WC run on PtNi2 (Cmcm) finished: cell volume per atom = 12.1 Å^3/atom
PET-OMat-S (machine-learned potential) run on gold lithium indium oxide AuLiIn2O4 (P-6m2), P = 4 GPa finished: cell volume per atom = 14.1 Å^3/atom
optB88-vdW run on LiAgTeBr6 (R3) finished: cell volume per atom = 28.7 Å^3/atom
hybrid DFT (HSE06) run on tantalum niobium nitride TaNbN2 (Pmm2) finished: cell volume per atom = 10.7 Å^3/atom